Relaxed structures from a DFT study of these cases:
- a Ga dangling bond (backed by three N) with added F near the interface of Si3N4 on GaN(1-100)
- a Ga dangling bond (backed by three N) near the interface of Si3N4 on GaN(1-100)

They can include metastable forms and reference structures, such as a clean host or a free molecule. Learned potentials proposed many of the starting structures, and made any amorphous part.

A periodic cell (Ga80H18N150Si50), relaxed in r2SCAN:
298
Lattice="12.7344 0 0 0 10.3688 0 -0.7444 -0.0573 24.4299" pbc="T T T"
H 7.671 9.909 -0.002
Ga 4.659 2.42 0.451
Ga 10.908 2.439 0.51
Ga 7.755 2.591 0.452
N 4.531 4.465 0.534
N 1.4 9.604 0.614
Ga 1.44 2.527 0.656
N 10.796 4.456 0.748
N 1.268 4.572 0.697
N 7.658 4.604 0.708
N 10.813 9.688 0.685
Ga 1.25 7.685 0.91
Ga 4.527 7.748 0.936
Ga 10.804 7.726 0.929
N 4.712 9.688 0.859
Ga 7.68 7.712 0.97
N 7.736 9.65 0.984
N 9.308 1.947 1.534
N 12.507 1.915 1.53
Ga 12.51 10.33 1.507
N 3.071 1.927 1.597
N 6.224 1.99 1.587
Ga 2.927 5.131 1.58
Ga 3.006 10.336 1.638
Ga 9.325 0.01 1.731
Ga 6.069 5.122 1.703
Ga 9.245 5.134 1.739
Ga 12.41 5.142 1.681
Ga 6.192 0.054 1.805
N 2.886 7.082 1.755
N 6.073 7.059 1.848
N 12.385 7.099 1.842
N 9.253 7.073 1.877
Ga 12.469 2.537 3.396
Ga 2.995 2.555 3.44
Ga 9.295 2.552 3.434
N 2.939 4.508 3.445
N 12.489 9.711 3.409
Ga 6.142 2.57 3.465
N 6.078 4.509 3.534
N 9.26 4.491 3.543
N 12.445 4.487 3.493
N 2.952 9.694 3.473
N 9.318 9.71 3.549
Ga 2.91 7.731 3.571
Ga 6.094 7.746 3.63
Ga 9.275 7.749 3.646
Ga 12.443 7.756 3.613
N 6.132 9.71 3.596
N 1.346 1.913 4.305
N 4.556 1.935 4.429
N 7.724 1.928 4.415
N 10.894 1.919 4.37
Ga 1.327 5.142 4.373
Ga 10.868 5.138 4.445
Ga 1.341 10.331 4.364
Ga 10.927 10.341 4.412
Ga 4.483 5.148 4.47
Ga 7.678 5.152 4.468
N 1.32 7.096 4.472
N 4.489 7.1 4.507
N 7.68 7.103 4.535
N 10.868 7.092 4.525
Ga 4.521 10.35 4.454
Ga 7.729 10.349 4.477
Ga 1.291 2.548 6.133
Ga 10.878 2.547 6.23
N 1.306 4.498 6.198
N 1.34 9.681 6.215
N 10.916 9.689 6.25
Ga 4.529 2.579 6.291
Ga 7.708 2.565 6.27
N 4.48 4.528 6.341
N 7.68 4.511 6.293
N 10.858 4.493 6.272
Ga 1.329 7.724 6.298
Ga 4.508 7.737 6.331
Ga 7.691 7.747 6.35
Ga 10.872 7.731 6.336
N 4.514 9.7 6.28
N 7.719 9.702 6.293
N 2.871 1.907 7.08
N 6.117 1.939 7.236
N 9.307 1.919 7.192
N 12.48 1.905 7.15
Ga 9.277 5.135 7.223
Ga 12.463 5.119 7.164
N 2.913 7.09 7.234
N 9.278 7.088 7.247
N 12.475 7.073 7.205
Ga 2.909 10.326 7.168
Ga 6.118 10.348 7.185
Ga 9.326 10.334 7.172
Ga 12.505 10.318 7.171
Ga 2.836 5.121 7.279
Ga 6.107 5.164 7.25
N 6.098 7.118 7.259
Ga 2.552 2.762 8.759
Ga 12.444 2.52 9.017
N -0.251 4.473 8.999
Ga -0.25 7.707 9.027
N -0.197 9.656 9.002
N 2.973 9.725 9.015
N 6.131 9.73 9.003
N 9.34 9.673 8.979
Ga 6.281 2.613 9.08
Ga 9.354 2.551 9.051
N 6.284 4.548 9.067
N 9.324 4.497 9.059
Ga 2.97 7.74 9.057
Ga 6.114 7.749 9.098
Ga 9.283 7.727 9.076
N 3.897 3.276 9.822
Ga 1.415 5.104 9.829
Ga 4.555 0.113 9.882
N 1.304 1.872 9.936
Ga 10.921 5.1 9.948
N 10.89 7.048 9.938
N 1.356 7.077 9.921
Ga 7.763 10.341 9.887
Ga 10.931 10.272 9.906
N 7.824 1.927 10.03
N 10.921 1.854 9.972
N 4.523 7.013 9.996
Ga 1.376 10.305 9.969
Ga 4.74 5.01 10.144
Ga 7.788 5.178 10.069
N 7.702 7.125 10.054
N 4.785 2.118 10.219
N 4.651 9.793 11.632
N 10.948 4.396 11.744
N 1.476 4.49 11.708
Ga 1.322 7.721 11.732
N 10.977 9.584 11.688
N 7.791 9.692 11.657
Ga 1.528 2.546 11.761
Ga 11.02 2.454 11.823
Ga 10.857 7.646 11.76
Ga 4.518 7.806 11.783
N 1.46 9.688 11.833
Ga 7.858 2.603 11.887
N 7.724 4.556 11.923
Ga 7.681 7.774 11.912
Ga 4.683 2.716 12.09
N 4.746 4.656 12.052
Ga 6.263 0.056 12.567
N -0.272 6.958 12.619
Ga 9.398 10.152 12.631
N -0.031 1.866 12.724
Ga -0.172 4.961 12.668
N 2.878 7.111 12.701
Ga -0.189 10.259 12.738
Ga 3.169 -0.026 12.756
N 9.443 1.736 12.8
N 6.296 1.969 12.787
Ga 9.395 4.962 12.796
Ga 2.997 5.177 12.761
N 9.303 6.947 12.775
N 3.071 1.941 12.988
N 6.036 7.396 12.958
Ga 6.213 5.335 13.129
H 6.368 2.09 13.797
N 3.868 9.179 14.138
H 12.001 9.924 14.127
Si 2.692 7.998 14.223
N 8.995 9.208 14.219
N -0.272 4.055 14.322
Si -0.267 7.415 14.286
Si -0.064 2.393 14.434
N 9.328 3.886 14.376
N 3.172 4.365 14.431
Si 5.479 8.567 14.373
N 6.397 9.977 14.396
Si 9.625 2.198 14.515
Si 9.309 7.551 14.451
N 1.076 8.459 14.602
Si 2.926 2.676 14.659
N 10.916 7.519 14.958
N 11.215 1.794 15.122
N 6.059 5.01 15.053
Si 7.907 10.049 15.197
N 1.421 2.152 15.395
N 0.321 6.287 15.409
Si 4.491 4.439 15.539
N 8.45 6.337 15.507
H 11.229 0.878 15.557
N 8.616 1.239 15.631
N 2.898 7.17 15.688
N 4.29 2.666 15.811
Si -0.334 4.826 15.834
N 5.593 7.589 15.774
Si 9.199 4.691 15.857
H 10.978 7.308 15.948
Si 6.791 6.33 16.071
Si 1.293 7.454 16.087
H 7.337 3.539 16.452
N 10.802 4.855 16.504
N 7.715 9.053 16.559
Si 4.207 7.129 16.7
H 6.733 8.832 16.7
N 2.237 0.114 16.893
N 8.261 3.574 16.882
N 4.264 5.387 17
Si 1.624 1.762 17.138
H 1.604 4.867 17.112
N 0.661 4.505 17.226
Si 8.659 1.899 17.298
Si 4.432 2.248 17.474
N 0.799 8.027 17.559
H 9.919 9.784 17.6
Si 1.044 9.727 17.845
N 6.622 6.268 17.923
N 12.05 9.957 17.931
N 4.79 0.604 18.029
Si 8.546 9.481 17.965
N 2.854 2.523 18.142
Si 10.874 5.351 18.113
N 3.848 8.107 18.089
Si 3.434 9.849 18.103
N 5.625 3.299 18.242
N 7.746 0.681 18.31
N 0.24 2.009 18.267
N 10.109 2.129 18.276
Si 5.372 5.1 18.262
N 10.906 7.047 18.29
Si 12.084 8.22 18.457
Si 11.504 1.055 18.7
Si 0.375 3.71 18.718
H 2.314 6.214 18.857
Si 6.216 0.284 19.03
N 9.34 5.142 18.962
N 8.471 8.092 18.981
N 11.583 4.236 19.239
N 2.086 9.854 19.237
Si 6.87 7.521 19.288
Si 9.967 3.533 19.408
Si 9.545 6.846 19.384
Si 3.409 7.004 19.415
N 6.051 9.015 19.414
N 4.741 5.849 19.714
Si 5.796 2.779 19.91
Si 2.758 2.888 19.863
N 1.57 4.174 19.913
H 7.508 4.358 19.893
N -0.153 8.366 20.07
H 5.326 8.939 20.124
N 11.033 0.452 20.351
N 6.015 1.181 20.511
N 4.311 3.265 20.509
Si 1.475 8.934 20.515
N 6.957 3.849 20.587
N 2.812 7.837 20.817
N 9.446 2.843 20.929
N 2.106 1.816 21.004
H 12.06 3.361 20.96
N 9.976 6.881 21.006
N 6.871 7.216 21.007
Si 4.757 4.801 21.118
H 10.682 6.171 21.22
Si 11.858 9.502 21.16
H 7.012 6.256 21.288
H 2.76 1.141 21.377
Si 10.607 1.707 21.544
N -0.647 2.528 21.536
Si 1.729 4.982 21.463
N 0.678 9.784 21.802
Si 8.015 3.237 21.877
N 3.327 5.209 21.884
Si 0.942 2.319 22.148
Si 5.873 1.012 22.297
N 1.135 6.393 22.353
Si 9.769 7.824 22.381
Si 6.917 8.262 22.443
H 11.536 3.893 22.478
Si 2.599 7.452 22.505
N 10.963 9.058 22.528
N 8.495 9.028 22.633
N 1.188 3.919 22.659
N 5.556 4.844 22.692
N 5.721 9.585 22.668
N 7.103 2.106 22.906
N 8.422 4.607 22.861
N 11.424 4.84 22.861
N 2.667 9.182 23.11
N 10.118 1.319 23.182
N 4.414 1.256 23.305
Si 0.304 5.197 23.424
Si 4.048 5.288 23.438
Si 9.81 10.019 23.376
Si 1.192 10.077 23.381
Si 6.964 5.332 23.531
Si 4.165 9.922 23.533
N 1.001 1.387 23.56
Si 9.925 5.158 23.579
N 9.872 6.821 23.73
N 3.719 6.922 23.686
N 6.868 7.03 23.654
H -0.007 6.8 24.09
